Within r²SCAN, FeCo2Ni [Fm-3m] is found to have a D$_{calc}$ of 8.70 g/cm3, an energy relative to competing phases of 99 meV atom⁻¹, a cohesion energy of 4.72 eV per atom and a DOS at E$_F$ of 0.68 per eV per atom.
Within r2SCAN+rVV10, the rhombohedral RbPbAt$_3$ (10-11) surface [R3c] (remark: perhaps lowered by a distortion) is found to have a surface formation energy of 0.23 J/m^2.
Within HSE06, tetragonal ordered Ge$_{0.2}$Si$_{0.8}$C [I-4m2] is found to have a calculated electronic band gap of 2.23 eV.
Within HSE06 with spin-orbit coupling where it matters, over all directions, AlGeSi2Te [R-3m] is found to have a m$_e$* of 0.46 m0.
LuSc3Ir4 [Im-3m] was studied in phonons alone in r2SCAN, at 300 K, where its mean free path of conduction electrons at 300 K with the r2SCAN meta-GGA equals 88.3 nm.
2H-tantalum(IV) sulfide was studied in vdW-DF3-opt2, where its magnetic moment per atom equals 0.00 μ_B/atom.
Within r2SCAN+rVV10, rhombohedral K$_2$LiCoH$_6$ [R-3m] is found to have a calculated electronic band gap of 2.62 eV.
cubic Pt$_3$Ga$_7$ [Im-3m] was studied in r²SCAN, where its enthalpy of formation equals -0.56 eV per atom.
Within r²SCAN, rhombohedral BeAlAsTe [R3m] is found to have a D$_{calc}$ of 4.33 g/cm3 and a cohesion energy of 3.66 eV per atom.
the hexagonal Ti$_4$GaC$_3$ (10-12) surface [P6$_3$/mmc] was studied in r²SCAN, where its workfunction equals 3.49 eV.
orthorhombic CoFe$_2$S$_3$ [Pmmn] was studied in Meep, on r2SCAN with the gap of HSE06, where its wire-grid PER at 193 nm equals 20.5 dB and its wire grid polarizer transmission (193 nm) equals 36 %.
Within r2SCAN+U, orthorhombic La$_2$NiO$_4$ [Immm] is found to have a bulk modulus of 137 GPa.
Within TASK, half-Heusler ZrIrAs is found to have a calculated E$_g$,dir^TASK − E$_g$,fund^TASK of 0.00 eV.
Within r2SCAN+rVV10, monoclinic KAl$_2$GeAs [P2$_1$/c] is found to have a bulk modulus of 45 GPa.
the tetragonal Hf$_3$Zr$_3$Cu$_2$Au (110) surface [I4mm] was studied in r²SCAN, where its workfunction equals 3.86 eV.
monoclinic MnSc$_2$Se$_2$S$_2$ [Cm] was studied in HSE06, where its calculated electronic band gap equals 1.81 eV.
Within r²SCAN, orthorhombic ZnGaRhO$_4$ [Imma] is found to have a magnetic moment per atom of 0.00 μ_B/atom.
monoclinic K$_2$Na$_2$BeP$_2$ [C2/m] was studied in HSE06, where its calculated electronic band gap equals 1.83 eV.
monoclinic Ag$_2$HgSiTe$_2$Se$_2$ [C2] was studied in HSE06, where its calculated minimum vertical gap between the valence and conduction bands equals 1.01 eV and its calculated E$_{gap}$ with SO coupling equals 0.86 eV.
La6MoO12 [R-3] was studied in r²SCAN, where its max. principal κ$_L$ (300 K, BTE, r2SCAN) equals 3.69 W/mK.
Within GGA-PBEsol, trigonal Sc$_3$N$_2$ [P-3m1] is found to have a lowest principal resistivity ρ$_{min}$ at 300 K (phonon scattering only) of 11.61 μΩ-cm, an electrical resistivity anisotropy ratio (max/min) of 6.71, a phonon contribution to the electrical resistivity at 77 K (Ziman formula) of 0.63 μΩ-cm, a temperature coefficient of the phonon-limited resistivity at 300 K of 0.489 % per K, an electron momentum relaxation time at 300 K (Drude model) of 26.1 fs and a PBEsol plasma energy of 3.40 eV.
Within Boltzmann equation in PET-MAD, on a structure that the potential relaxed and DFT didn't, HfO2 [I41/amd] (temperature: 300, grain: 20) is found to have a mean LTC in 20 nm grains at 300 K from Boltzmann transport calculations using a machine-learned force field of 6.19 W/mK.
Within r2SCAN+rVV10, from the optical spectrum, rhombohedral Ca$_2$ThN$_2$ [R-3m] is found to have a free-carrier plasma frequency ω$_p$ of 2.86 eV.
Within derived from first-order quasi-harmonic phonons in HSE06 (with r2SCAN's k-mesh correction), beta-Y2Si2O7 [C2/m] is found to have an absolute deviation from 5 × 10⁻⁶/K of the average CLTE between 300 and 1000 K, calculated with HSE06 of 1.7 10⁻⁶/K.